Computed values

Cd5S2Se3(100) surface (C2), d_slab = 9.5 Å by PBEsol -> surface formation energy 0.69 J/m^2
Sc3Ag2Ga4 (C2/m) by PBEsol -> bulk modulus K 93 GPa
Sn5SSe4(100) surface (I4/mmm), d_slab = 6.3 Å by PBEsol -> surface formation energy 0.52 J/m^2
ScRuRh2B (P4/mmm) by BEEF-vdW -> DOS near EF (about ±0.4 eV) 0.638 states/eV per atom
Bi2S3O12 (C2/c), Zn_Bi defect, 1/4 substitution by PBEsol -> total spin magnetic moment of the cell 1 μB, maximum site-projected spin moment 0.158 μB
HgZn4STe4 (Imm2) by MACE-MPA-0 (machine-learned potential) -> mean atomic volume 29.1 Å³ per atom
Al3PAs2 (C2), (100) surface, 5.9 Å film by r2SCAN -> surface formation energy 0.99 J/m^2
Ba2Pd3AgIn4 (C222) by PBEsol -> DOS near EF (about ±0.4 eV) 0.599 states/eV per atom
VPt3 (Pm-3m), As_V defect, 12.5% As-doped by r2SCAN -> a 3.910 angstrom, ⟨d⟩ from the doped site to its 12 NNs 2.806 angstrom, relative change in mean atomic volume 0.719 %
Sr2HfSnO6 (I4/m) by PBEsol -> lowest zone-center optical phonon frequency (negative if imaginary) -75.07 cm-1, average high-frequency dielectric constant 4.264, direction-averaged n(0) 2.065, optical birefringence (extraordinary minus ordinary) 0.031
NaSr3PbB3N6 (R-3m) by HSE06 -> directionally averaged hole effective mass (harmonic mean) 0.716 m0, Hill shear modulus 42.54 GPa, VRH-averaged elastic modulus E 108.0 GPa, largest normal-mode wavenumber at the simulation cell's Brillouin-zone center 1707 cm-1, νH 0.269, polycrystalline longitudinal elastic wave velocity vl 5.349 km s⁻¹
MoPd2Ge3 (Pmc2_1) by HSE06 (remark: doubtful: it includes the strain energy of another functional's geometry) -> formation energy from the elements -0.44 eV per atom
Y6Ru5Ag, thin film exposing the (001) face, ~7 Å slab cut parallel to {110} of the cubic parent structure, with Rh occupying the outermost Ru sites by PBEsol -> average nearest-neighbor distance 2.855 angstrom, separation of the outermost nuclei along the surface normal 5.022 angstrom, separation between a replacement atom and the closest atom in the rest of the thin film 2.766 angstrom
In2BiSb3 (P-6m2) by PBEsol -> mean atomic volume 27.6 Å³ per atom
GdAlO3 perovskite (Pnma), Cd_Al defect, 25% Cd-doped by TASK -> total spin magnetic moment of the cell 29 μB, maximum site-projected spin moment 6.748 μB
Y2Ni2Ga(010) surface (Immm), d_slab = 13.2 Å by LDA -> electron work function 4.01 eV